Calculated properties

Ba₂CN₂Cl₂ (C2/m, No. 12) by PBEsol -> ⟨ε∞⟩ 3.256, directionally averaged long-wavelength refractive index 1.805
AgCNS (Pnnm, No. 58), +0.75% biaxial strain parallel to (001) by r2SCAN -> ΔE vs. the undeformed cell 0.218 meV atom⁻¹, average in-plane stress (tensile positive) 0.232 GPa
CaLa₂SiN (P4/mmm, No. 123) by HSE06 -> lowest optical-branch frequency at the BZ center (negative for an imaginary mode) 78.92 cm-1
SrCaPd2Au8 (Imm2) by r2SCAN -> compression modulus 113 GPa
Y2ZnAl3 (P3m1) by PBEsol -> lowest optical-branch frequency at the BZ center (negative for an imaginary mode) 94.37 cm-1, phonon-limited basal-plane resistivity at 300 K 30.70 μΩ-cm, phonon resistivity ρph parallel to c at T = 300 K 99.88 μΩ-cm, electron-phonon coupling constant λ 0.445, electron mean free path at 300 K 5.954 nm
Re-Pt compound RePt₂ (Cmcm, No. 63) by optB86b-vdW -> average volume per atom 15.0 Å^3/atom
Ga₄Sb₃P (P4̄3m, No. 215) by HISS -> average volume per atom 26.0 Å^3/atom
SnSiO₄ (I4̄, No. 82), uniaxial strain ε = -3.6% along [100] by PET-OMat-S (machine-learned potential) -> ΔE vs. the undeformed cell 2.645 meV atom⁻¹, uniaxial stress (+ tensile, − compressive) -1.247 GPa
CdHg₅S₂Se₄ (P1, No. 1), under biaxial strain of +1% in the (001) plane, other dimensions fixed by PBEsol -> ΔE vs. the undeformed cell 2.020 meV atom⁻¹, average in-plane stress (tensile positive) 1.151 GPa
ilmenite-type CdSnO₃ by r2SCAN -> Hill shear modulus 49.94 GPa, VRH Young's modulus 135.1 GPa, stiffness matrix element C11 274.4 GPa, stiffness matrix element C12 143.8 GPa, stiffness matrix element C13 99.21 GPa, stiffness matrix element C33 185.0 GPa
AuAlO₂ (gold aluminum oxide) (Pna2₁, No. 33) by PBEsol -> static dielectric constant κ 7.8
Y₂CoPtB (yttrium cobalt platinum boride) (P4/mmm, No. 123) by MACE-MPA-0 (machine-learned potential) -> stiffness matrix element C44 14.28 GPa, νH 0.342, longitudinal sound velocity vl (polycrystalline) 4.358 km s⁻¹, polycrystalline transverse sound velocity 2.134 km s⁻¹, Debye characteristic temperature from elastic data 269.5 K
NiSnO₃ (nickel tin oxide) (R3̄, No. 148), uniaxial strain ∥ [112̄0]: -2.25%, transverse dimensions constant by HSE06 -> calculated band gap 3.43 eV
NiAs-type BaO (P6₃/mmc, No. 194), +1% biaxial strain parallel to (101̄0) by vdW-DF2 -> lowest optical-branch frequency at the BZ center (negative for an imaginary mode) 70.79 cm-1
beta-cristobalite-type GeO₂ (I4̄2d, No. 122), uniaxial strain ε = -1.2% along [001] by r²SCAN-L -> ΔE vs. the undeformed cell 0.180 meV atom⁻¹, uniaxial stress (+ tensile, − compressive) -0.319 GPa
Lu₃ScB₈ (lutetium scandium boride) (P6/mmm, No. 191) by r2SCAN -> density of states within about 0.4 eV of the Fermi energy 0.262 states/eV per atom
WF3 (C2/m), +2.4% biaxial strain in the (001) plane by rVV10 -> average volume per atom 12.6 Å^3/atom
Y2S2Se (R-3m) by HISS+SOC -> calculated band gap 3.55 eV
AuGaTe₂ (gold gallium telluride) (I4̄2d, No. 122) by PBEsol+SOC -> formation energy per atom -0.16 eV/atom
CaMg2Al2N4 (Cm) by PBEsol -> electron band mass 0.29 m_0
Ga₂AlBAs₄ (P4̄2m, No. 111) by r2SCAN -> electron band mass 0.22 m_0
Ag-Pt-Cu compound AgPt₂Cu (Pmmm, No. 47) by rev-vdW-DF2+SOC -> density of states within about 0.2 eV of the Fermi energy 0.846 states/eV per atom
Ni9Fe2Sn (Immm) by PBEsol -> Fe–neighbour distance averaged over the 12 closest atoms 2.479 angstrom
NaZn2GaO4 (I-42m), +1% biaxial strain in the (110) plane by PBEsol+U -> average volume per atom 11.8 Å^3/atom
In₇N₂P₄As (R3m, No. 160), uniaxial strain ∥ [112̄0]: -2.25%, transverse dimensions constant by r2SCAN -> ΔE vs. the undeformed cell 4.543 meV atom⁻¹, uniaxial stress (+ tensile, − compressive) -2.900 GPa
CsCo₂P₂ (cesium cobalt phosphide) (I4/mmm, No. 139) by PET-OMat-S (machine-learned potential) -> stiffness matrix element C44 26.45 GPa, νH 0.240, longitudinal sound velocity vl (polycrystalline) 4.268 km s⁻¹, polycrystalline transverse sound velocity 2.495 km s⁻¹, Debye characteristic temperature from elastic data 302.6 K
Sc₂GaAlN₄ (scandium gallium aluminum nitride) (P4/mmm, No. 123) by PBEsol (remark: doubtful) -> static dielectric constant κ 92.3
MgCN₂ (P6₃/mmc, No. 194), +1.5% shear deformation between [11̄00] and [112̄0] by HSE06 -> calculated minimum direct band gap 5.316 eV
SrPbS₂O₈ (P3̄m1, No. 164) by MACE-MPA-0 (machine-learned potential) -> formation energy per atom -1.95 eV/atom
Ba3Mg2As4 (C2/m), at 4.5 GPa by r2SCAN (remark: without LO-TO splitting) -> highest optical phonon frequency at Γ 293 cm-1
YGa₂AlN₄ (yttrium gallium aluminum nitride) (Pm, No. 6) by SevenNet-l3i5 (machine-learned potential) -> compression modulus 148 GPa
TiGeO₄ (I4̄m2, No. 119), (1+1) SL by PET-MAD-S 1.6 (machine-learned potential) -> average volume per atom 11.0 Å^3/atom